Simulation summary

We ran r2SCAN+rVV10+SOC on Pb substituting for Al in Rh5Al in Cmmm (1 in 6) (remark: doubtful: it includes the strain energy of another functional's geometry) and found that its substitution energy is 2.38 eV.